When an O atom (bonded to 1 In, 1 Ga and 1 Zn at 1.88 to 2.22 Å) in low-density amorphous structure of InGaZnO4 at 5.24 grams per cubic centimetre (defect-free, melt-quenched sample 1) is calculated with r2SCAN with semicore states (remark: such values missed their lab check; a learned potential made the glass; the sign means little, as η is near 1), the NQCC C_Q for ¹⁷O is -5.34 MHz.